Al5Mn2Sc [I4/mmm, No. 139] by r2SCAN, from the optical spectrum → plasma energy of the free electrons 2.93 eV
Ge2Te3 [R-3c, No. 167] by HSEsol → net moment 0.00 μB per atom
MgKAsO4 [R-3, No. 148] by DFT (r2SCAN) → density 3.22 g/cm³, energy above competing phases -50 meV/atom, cohesive energy 4.55 eV/atom
VNiLiO4 [P4122, No. 91], temperature: 300 by Boltzmann equation in PET-OMat, on a structure that the potential relaxed and DFT didn't (remark: without scattering by spins) → mean lattice thermal conductivity at 300 K by the Boltzmann equation in a learned potential 4.22 W/(m K), lattice thermal conductivity in its best direction at 300 K by the Boltzmann equation in a learned potential 4.44 W/(m K), lattice thermal conductivity in its worst direction at 300 K by the Boltzmann equation in a learned potential 4.11 W/(m K), ratio of the best direction's lattice thermal conductivity to the worst's at 300 K by the Boltzmann equation in a learned potential 1.08, mean lattice thermal conductivity with one isotope of each element at 300 K by the Boltzmann equation in a learned potential 4.24 W/(m K), lattice thermal conductivity along a at 300 K by the Boltzmann equation in a learned potential 4.11 W/(m K)
SnBe2SiAs4 [I-4, No. 82] by strained cells' levels (r2SCAN, without spin-orbit coupling) → electrons' deformation potential 0.6 eV
PKU-5 (Al4B6O15) by hybrid DFT (HSE06) → theoretical least direct gap 7.93 eV, density 2.79 g/cm³, energy above competing phases -5 meV/atom
AuNaTe [P63/mmc, No. 194] by DFT (r2SCAN) → transmittance of daylight through a film 10 nm thick 59 %, plasmonic quality −ε1/ε2 at 633 nm 0.00, reflectance at 633 nm 27 %, contrast of the reflectance between polarisations at 633 nm 9 points
AlTaO4 [C2/m] by DFT (PBEsol) → shear modulus 82 GPa, Young's modulus 215 GPa
LiGe3SbTe5 [R3m, No. 160], (11-20) face by r2SCAN+rVV10 → surface energy 0.48 J/m²
V4Al2O9 [P-3c1, No. 165] by an independent-particle absorption spectrum (r2SCAN, shifted to HSE06's gap) → theoretical height of the onset of absorption above the band gap 0.05 eV, birefringence at 589 nm 2.094, refractive index at 589 nm 3.48
SnPd5Mn2 [Pbam, No. 55], (010) face by r2SCAN+rVV10 → surface energy 1.82 J/m²
GaNa6Ge2 [C2/m, No. 12] by r2SCAN+rVV10 → volume 27.1 Å³ per atom
GeVO2 [R-3m, No. 166] by DFT (r2SCAN) → bulk modulus 129 GPa
Ga2TiO5 [Cmcm] by hybrid DFT (HSE06) → theoretical band gap 4.63 eV
ABW-type AlCsSiO4 by hybrid DFT (HSE06) → net moment 0.00 μB per atom
SnY2Te [P4/mmm, No. 123] by r2SCAN+rVV10 → volume 29.5 Å³ per atom